DFT results

polar orthorhombic (Pca21) HfO2 with Gd on 6.25% of the cation sites and compensating vacancies on 1.56% of the O sites, (001) film at -2% biaxial strain, one quasi-random Hf30Gd2O63 cell, uniform polarization reversal with the polar and spacer layers swapping roles by r2SCAN+rVV10 (remark: this method missed its lab check; real films switch at far lower fields) => intrinsic switching field from the maximum slope of the energy path, forward 15.2 MV/cm, backward intrinsic coercive field (maximum-slope estimate from the switching path) 10.5 MV/cm
HfO2:In (Pca2₁, 6.25% cation-site substitution, 1.56% of O sites vacant for charge balance), (111) thin film, in-plane biaxial strain +2%, one Hf30In2O63 quasirandom supercell, homogeneous ferroelectric switching with the path passing through the tetragonal polymorph by LDA (remark: the same calculation in r2SCAN+rVV10 missed its lab check; the tetragonal structure is distorted; real films switch at far lower fields) => intrinsic switching field from the maximum slope of the energy path, forward 13.1 MV/cm, backward intrinsic coercive field (maximum-slope estimate from the switching path) 15.0 MV/cm
wz-Zn0.67Mg0.33O with a cation-site Sr concentration of 16.7%, zero stress, one Zn24Mg16Sr8O48 SQS supercell, coherent switching path through the planar layered-hexagonal structure by r2SCAN (remark: the same calculation in r2SCAN+rVV10 missed its lab check; real films switch at far lower fields) => intrinsic switching field from the maximum slope of the energy path, forward 12.8 MV/cm, backward intrinsic coercive field (maximum-slope estimate from the switching path) 14.2 MV/cm
wz-GaN:Ca,Ge with 25% Ca and 25% Ge as percentages of all cation sites, zero stress, one Ga24Ca12Ge12N48 SQS supercell, coherent switching path through the planar layered-hexagonal structure by LDA (remark: the same calculation in r2SCAN+rVV10 missed its lab check; real films switch at far lower fields) => intrinsic switching field from the maximum slope of the energy path, forward 33.2 MV/cm, backward intrinsic coercive field (maximum-slope estimate from the switching path) 33.5 MV/cm